Formula	Space group	System	Theory	Remark	Result
Al(CH3)3I adsorbed on Al-terminated γ-TiAl(110)	-	-	r2SCAN+rVV10//rev-vdW-DF2	the same calculation in rev-vdW-DF2 missed its lab check; the slab's lower magnetic state isn't used	formation energy (reference phases: Al(s), CH4(g), HI(g), H2(g)) -0.06 eV
intermetallic Al3Zr	Pm-3m	Zr_Al defect	r2SCAN + dilute-defect thermodynamics	not checked against measurements	effective defect formation energy E_f,eff from the local Arrhenius slope of concentration at 300 °C, stoichiometric compound 1.05 eV; effective formation energy at 300 °C with 0.2 at.% excess Al 1.94 eV; effective formation energy at 300 °C with 0.2 at.% excess Zr 0.00 eV
diamond cubic Si	-	Ga_Si-C_i complex, charge 0, spin 1/2, about C2v symmetry, nucleus: Si with 4 Si at 2.35 to 2.36 Å, 8.95 Å from the atom with the most spin, mean of 4 alike	DD-PBE0 on HSE06 geometries	-	integrated spin magnetization in the atom's Voronoi volume 0.003 electrons
the gas-phase dissociation RhF(OH) → RhF + OH	-	-	PBE0-D3(BJ)//ωB97X-D3(BJ)	not checked against measurements	bond dissociation energy D_0 3.42 eV
TiN	Fm-3m	in compression along [111], other stresses relaxed	DFT (r2SCAN)	-	E_strain at 0.8% compressive strain 0.8 meV atom⁻¹; E_strain at 2% compressive strain 5.3 meV atom⁻¹; E_strain at 4% compressive strain 21.7 meV atom⁻¹; E_strain at 6% compressive strain 49.2 meV atom⁻¹; E_strain at 8% compressive strain 88.2 meV atom⁻¹; E_strain at 10% compressive strain 139.2 meV atom⁻¹
H/Si(001)-(2×1)	-	reaction H* + H* → H2(g) (recombinative desorption) at the two atoms of one dimer (Ge-H and Ge-H), 2.36 nm² cell	RPBE//r2SCAN+rVV10	not checked against measurements	ΔE_rxn (separated products) 1.03 eV; ΔE_rxn (adsorbed products, before desorption) 1.05 eV; energy needed to release the adsorbed product into the gas phase -0.02 eV
gaseous ZrCl3(NSi2H6)	-	name: trichloro(disilylamido)zirconium	r2SCAN-D4//ωB97X-D3(BJ)	not checked against measurements	vertical IP 9.78 eV; adiabatic ionization energy 9.24 eV; EA (vertical) 0.62 eV; adiabatic EA 1.36 eV; vertical detachment energy of the anion 1.96 eV
gas-phase dissociation SnF4(py)⁺ (in loosely held pieces) → SnF4 + pyridine⁺	-	py: pyridine	ωB97M-V//ωB97X-D3(BJ)	not checked against measurements	reaction energy for dissociation at 0 K 0.22 eV
gaseous Mo(PMe3)⁻	-	sextet, anion of: (trimethylphosphine)molybdenum	PBE0-D3(BJ)//ωB97X-D3(BJ)	the quartet is spin-contaminated, so the true gap may differ much	change in electronic energy from sextet to quartet 0.31 eV
YAG (Al5Y3O12)	-	Ru_Y defect	G₀W₀@r2SCAN + r2SCAN relaxation energies	less sure for a partly filled d or f shell; a charge may not be stable; an unsure finite-size correction; the carriers may be the host's own; the host's gap may be too narrow; a doubtful quasiparticle; not converged with the cell's size; not checked against measurements	ε(2−/3−) − E_v 6.74 eV
amorphous-phase InGaZnO4	-	O atom (bonded to 3 In; 3.68 Å from the defect) at interstitial H (charge -1; as a hydroxyl; nearest metals Zn at 2.5 Å, Zn at 2.6 Å, In at 2.6 Å, In at 2.8 Å and Ga at 2.9 Å)	DFT (r2SCAN)	not checked against measurements; a learned potential made the glass; metals trap two of the electrons, and in HSE06 such forms are almost never as stable as charge +1; includes a lasting rearrangement of the glass; without the cell's charged background, about 0.2 eV higher per unit of positive charge; with the core hole its sign may differ	initial-state contribution to the O 1s binding energy shift from the average over O atoms in the defect-free film -0.56 eV; O 1s binding energy shift in the initial-state approximation, relative to the same atom without the defect -0.28 eV
gas-phase reaction GeMe3Et → GeMe2Et + Me	-	-	a collision-limit estimate on ωB97M(2)//PBE0-D3(BJ)	not checked against measurements	upper bound on log10(k∞/s⁻¹) at 200 °C -19.1; upper bound on log10(k∞/s⁻¹) at 300 °C -12.5; upper bound on log10(k∞/s⁻¹) at 400 °C -7.9
monoclinic HfO2	-	N_O-H_i complex, charge -1, spin 1/2, on the O site with 3 Hf at a mean 2.08 Å, about C1 symmetry, nucleus: H with 1 N at 1.03 Å and 2 Hf at 2.39 to 2.48 Å, part of the defect, 2.39 Å from the atom with the most spin	DD-PBE0 on HSE06 geometries	this charge is never the stable one	¹H Fermi contact coupling 6.58 MHz; axial component b of the ¹H hyperfine tensor (with A∥ = a + 2b) 1.82 MHz; integrated spin magnetization in the atom's Voronoi volume 0.011 electrons
hydrogenated amorphous silicon carbonitride (SiCN:H) with 21% H (modelled as Si46N32C26H28)	-	reaction Si-C + HF → Si-F + H-C of one molecule with one Si-C bond, at one 1.88 Å bond picked as typical, with the attacked Si bonded to 4 C, and the leaving C to 1 H and 3 Si at angles of 92°, 113° and 137° to the bond, at the transition state	r2SCAN+rVV10	the glass is a bond-switching model; the highest of 2 saddles	imaginary normal-mode frequency with the remainder of the glass matrix immobilized 148 1/cm; distance between the attacked Si and the leaving C 2.05 Å; d(Si–F) between the attacked atom and the F from the molecule 2.17 Å; internuclear distance r from the transferred H to the F of the attacking molecule 1.47 Å; distance between the leaving C and the transferred H 1.17 Å
rutile MgF2	P42/mnm	Sb_Mg defect	DD-RSH-CAM	an unsure finite-size correction; the host's gap may be too wide	ε(4−/5−) − E_v 13.40 eV; E_c − ε(4−/5−) 0.80 eV
gaseous BMe3	-	-	PBE0-D3(BJ)	-	coordination bond length B-C, central atom to ligand 1.568 Å; IAO partial charge of the central B atom 0.41 e; net Bader charge on the B center 2.01 e
amorphous Ga-Zn oxide (Ga:Zn = 2:1)	-	Ga atom (with a share of the trapped electrons; neighbours O at 1.84, 1.88 and 2.00 Å; nearest metal Zn at 2.49 Å; 2.49 Å from the defect) at interstitial H (charge -1; as a hydroxyl; nearest metals Ga at 2.5 Å, Ga at 2.5 Å, Zn at 2.6 Å, Zn at 2.7 Å and Ga at 3.1 Å)	r2SCAN ΔSCF	not checked against measurements; a learned potential made the glass; metals trap two of the electrons, and in HSE06 such forms are almost never as stable as charge +1; includes a lasting rearrangement of the glass; without the cell's charged background, about 0.2 eV higher per unit of positive charge	Ga 2p core-level shift (CLS) from the mean Ga binding energy in the pristine film -0.34 eV
clean Mo(110)	-	full inhibitor layer of hexanethiol (bound by HexSH → C6H13* + S* + ½ H2), 1.54 nm² cell, 2.6 molecules per nm²	r2SCAN+rVV10	the first product reacted further; this form may be reached only by further steps	largest gap diameter with the least tightly bound molecule missing 4.2 Å; covered area fraction (van der Waals spheres) 0.91; diameter of the largest gap in the layer 1.4 Å; average height of each molecule's highest atom above the surface 6.7 Å
bare C54-TiSi2(001)	-	surface Si atom (bonded to Ti and 2 Si, and to F and N of the adsorbate; 0.7 Å above the adsorbate-free surface's top heavy atom) beside reacted NF3 (split into N (on Si and Ti), F (on Si) and 2 × F (on Ti)), coverage 0.64 per nm²	PBEsol ΔSCF on r2SCAN+rVV10 geometries	its lab check passed, but had no case like this; the thin slab distorts; the surface is metastable, as it has a lower form; other products may be lower	binding energy of the Si 2p3/2 photoemission line (zero at the Fermi level, calibrated using one measured line) 100.95 eV; Si 2p3/2 binding energy shift relative to the substrate peak 1.79 eV
gas-phase reaction Zn(GeH3)Cl → ZnCl + GeH3	-	-	a collision-limit estimate on CCSD(T)//PBE0-D3(BJ)	not checked against measurements	upper bound on log10(k∞/s⁻¹) at 200 °C -15.2; upper bound on log10(k∞/s⁻¹) at 300 °C -9.5; upper bound on log10(k∞/s⁻¹) at 400 °C -5.4
hydrolysis of the Si-Si bond in Si(SiH3)2F-SiH3 (a cluster model of silicon) in aqueous solution	-	3 further explicit waters, in pure water, associative path	PBE0-D3(BJ)/SMD//B3LYP-D4	this method missed its lab check	Gibbs energy of activation at 25 °C taken as the largest increase from the reactants or any preceding minimum 100.8 kJ/mol; log10 of the Eyring rate constant per bond (s⁻¹) in pure water at 25 °C -4.9
fourth transition state in the aqueous cleavage of the Si-N bond of Si(NH2)3-NHSi(OH)3 (a cluster model of silicon nitride) by HF with H3O⁺	-	3 further explicit waters, etchant at 1 mol/L, its parts already together, associative path; at this point: H transfer	ωB97M-V/SMD//B3LYP-D4	-	Wiberg bond index (WBI) for the Si-N bond to the departing group 0.69; intrinsic atomic orbital (IAO) charge on the Si center 1.78 e; leaving-nitrogen IAO charge -1.22 e
electron-impact cracking of GeHF2Cl gas to GeHFCl⁺ + F + 2e⁻	-	-	ωB97M-V//ωB97X-D3(BJ)	not checked against measurements	minimum energy thermochemically required for the reaction at 0 K 13.83 eV
gaseous Ga(iPr-amd)2Cl	-	from the crystal with space group C2/c, 2 formula units per primitive cell	rev-vdW-DF2	-	μ 4.72 D; average Ga-Cl bond distance 2.227 Å; average Ga-N bond distance 2.052 Å
substitutional defect (CN)_Te in an unsupported 2H-MoTe2 monolayer	-	-	rev-vdW-DF2	-	most stable charge state for E_F at midgap 1 e
Ge-substituted Pca2₁ Hf0.5Zr0.5O2, 6.25% of cation sites	-	clamped to the polar phase's (001) plane at 0% biaxial strain, in its own lowest orientation, one quasi-random Hf15Zr15Ge2O64 cell	DFT (PBEsol)	not checked against measurements	energy relative to the polar orthorhombic Pca2_1 film 0.0 meV per formula unit
an isolated pair of neutral F atoms	-	lowest electronic state found, relative to the separate atoms	scalar-relativistic LDA	not checked against measurements	interaction potential at an internuclear distance of 0.3 Å 857.1 eV; interaction potential at an internuclear distance of 0.35 Å 592.6 eV; interaction potential at an internuclear distance of 0.4 Å 413.9 eV; interaction potential at an internuclear distance of 0.45 Å 292.0 eV; interaction potential at an internuclear distance of 0.5 Å 207.5 eV; interaction potential at an internuclear distance of 0.6 Å 106.0 eV
4H-SiC	-	V_Si-H_i complex, 4H polytype, charge 0, spin 3/2, on the hexagonal site of Si, about C3v symmetry, nucleus: H with 1 C at 1.11 Å, part of the defect, 2.54 Å from the atom with the most spin	DD-PBE0 on HSE06 geometries	a state with opposed spins is lower; not HSE06's ground state	¹H Fermi contact coupling 4.01 MHz; axial component b of the ¹H hyperfine tensor (with A∥ = a + 2b) 2.68 MHz; integrated spin magnetization in the atom's Voronoi volume 0.095 electrons
intermetallic Li3Pd	Fm-3m	r2SCAN structure	r2SCAN + spin-orbit coupling	-	v_F (Fermi-surface average) 8.94 ×10⁵ m/s
intermetallic PtAl2	Fm-3m	N bound to the Pt vacancy, N next to 4 Al, including the vacancy's formation, N taken from NH3 with release of H2, removed Pt referred to the pure element	r2SCAN+rVV10 on rescaled r2SCAN geometries	not checked against measurements	solution energy without ZPE correction 3.22 eV; solution energy with zero-point vibrational energy (ZPVE) evaluated at the r2SCAN level 2.77 eV
amorphous SiO2 with 4.1 OH/nm²	-	band of the antisymmetric N-C stretch of CH3 bonded to N (mixed with the skeletal bend at Si bonded to C, two N and O; rock of CH3 bonded to N; one mode per cell) at the reacting site after the step O-H* + SiMe2(NMe2)2 → O-SiMe(NMe2)2* + CH4, 1.5 nm² cell	r2SCAN+rVV10	one small patch, and a learned potential made the glass; the product may have lower forms	average length of the bonds undergoing the stretching vibration 1.453 Å; Cartesian interatomic force constant along the bond 20.9 eV/Å²; assigned motion's contribution to the vibrational band 43 %
cleavage of the Ge–O bond by aqueous OH⁻ in the GeCl3-OGeH3 cluster model of GeO2	-	3 further explicit waters, etchant at 1 mol/L, associative path	ωB97M-V/SMD//B3LYP-D4	this method missed its lab check	gas-phase electronic energy component of the Gibbs free energy of activation at 25 °C 67.9 kJ/mol; continuum solvation contribution to the Gibbs energy of activation at 25 °C -21.4 kJ/mol; zero-point correction to the Gibbs free energy barrier at 25 °C -5.7 kJ/mol; thermal enthalpy contribution to the Gibbs free energy of activation at 25 °C -6.4 kJ/mol; entropy term (-TΔS) of the free energy barrier at 25 °C 14.3 kJ/mol